amorphous In-Ga-Zn oxide (In:Ga:Zn = 1:4:1), O atom (bonded to 1 In and 2 Ga; 2.95 Å from the defect) at an O vacancy with one H 2.0 Å away (charge -1; as H on metal; the missing O was bonded to 1 In and 2 Ga; the metals nearest to the vacant site are Ga at 1.5 Å, In at 1.6 Å, Ga at 2.3 Å, Ga at 3.3 Å and Zn at 3.6 Å); HSE06 on r2SCAN geometries (remark: such values missed their lab check; a learned potential made the glass; metals trap two of the electrons, and in HSE06 such forms are almost never as stable as charge +1); nuclear quadrupole coupling constant C_Q of ¹⁷O: 6.34 MHz
amorphous In-Ga oxide (In:Ga = 2:1), O atom (bonded to 3 In and 1 Ga; 3.71 Å from the defect) at an O vacancy holding one H (charge -1; as H on metal; the missing O was bonded to 2 In and 1 Ga; nearest metals Ga at 1.8 Å, In at 2.0 Å, In at 2.4 Å, In at 3.4 Å and In at 3.5 Å); LAK on r2SCAN geometries (remark: such values missed their lab check; a learned potential made the glass; it may ionize in a larger cell; metals trap two of the electrons, and in HSE06 such forms are almost never as stable as charge +1; includes a lasting rearrangement of the glass; the sign means little, as η is near 1); nuclear quadrupole coupling constant C_Q of ¹⁷O: 0.80 MHz
amorphous indium gallium zinc oxide with an atomic ratio of In:Ga:Zn = 4:1:1, O atom (bonded to 2 In and 1 Ga; to 3 In and 1 Ga without the defect; 3.48 Å from the defect) at an O vacancy (charge 0; the missing O was bonded to 4 In; nearest metals In at 2.0 Å, In at 2.1 Å, In at 2.5 Å, In at 2.7 Å and Ga at 3.4 Å); r²SCAN (remark: such values missed their lab check; a learned potential made the glass; the sign means little, as η is near 1); nuclear quadrupole coupling constant C_Q of ¹⁷O: 3.48 MHz; asymmetry parameter of the nuclear quadrupole interaction: 0.95
amorphous indium gallium zinc oxide with an atomic ratio of In:Ga:Zn = 3:1:2, O atom (neighbours Zn at 1.97 Å (which has 4 O), In at 2.09 Å (6 O), In at 2.22 Å (4 O), In at 2.33 Å (6 O); 3.73 Å from the defect) at an O vacancy holding one H (charge -1; as H on metal; the missing O was bonded to 3 In and 1 Ga; nearest metals In at 2.0 Å, Ga at 2.1 Å, In at 2.2 Å, In at 2.2 Å and Zn at 3.3 Å); HSE06 on r2SCAN geometries (remark: such values missed their lab check; a learned potential made the glass; it may ionize in a larger cell; metals trap two of the electrons, and in HSE06 such forms are almost never as stable as charge +1); nuclear quadrupole coupling constant C_Q of ¹⁷O: 2.94 MHz; asymmetry parameter of the nuclear quadrupole interaction: 0.60
amorphous Ga-Zn oxide (Ga:Zn = 2:1), O atom (bonded to 2 Ga and 1 Zn; 2.61 Å from the defect) at an O vacancy holding one H (charge -1; as H on metal; the missing O was bonded to 3 Ga; nearest metals Ga at 1.6 Å, Ga at 1.7 Å, Ga at 2.2 Å, Zn at 3.3 Å and Ga at 3.5 Å); r²SCAN (remark: such values missed their lab check; a learned potential made the glass; metals trap two of the electrons); nuclear quadrupole coupling constant C_Q of ¹⁷O: 5.66 MHz; asymmetry parameter of the nuclear quadrupole interaction: 0.17
a-In-Zn-O (cation ratio In:Zn = 5:1), O atom (bonded to 4 In at 2.08 to 2.29 Å), defect-free, quenched sample 7; HSE06 on r2SCAN geometries (remark: such values missed their lab check; a learned potential made the glass); nuclear quadrupole coupling constant C_Q of ¹⁷O: 2.06 MHz
a-Ga-Zn-O (cation ratio Ga:Zn = 1:1), O atom (bonded to 2 Ga and 2 Zn; 3.05 Å from the defect) at an O vacancy holding two H (charge +2; as one H on metal and a hydroxyl; the missing O was bonded to 2 Ga and 1 Zn; nearest metals Ga at 1.9 Å, Ga at 1.9 Å, Ga at 3.5 Å, Zn at 3.8 Å and Ga at 3.8 Å); HSE06 on r2SCAN geometries (remark: such values missed their lab check; a learned potential made the glass; includes a lasting rearrangement of the glass; the sign means little, as η is near 1); nuclear quadrupole coupling constant C_Q of ¹⁷O: 2.97 MHz
a-In-Zn-O (cation ratio In:Zn = 2:1), O atom (bonded to 3 In and 1 Zn; 2.85 Å from the defect) at an O vacancy (charge 0; the missing O was bonded to 3 In; nearest metals In at 1.6 Å, In at 2.0 Å, In at 2.1 Å, Zn at 3.6 Å and Zn at 3.6 Å); LAK on r2SCAN geometries (remark: such values missed their lab check; a learned potential made the glass); nuclear quadrupole coupling constant C_Q of ¹⁷O: -2.74 MHz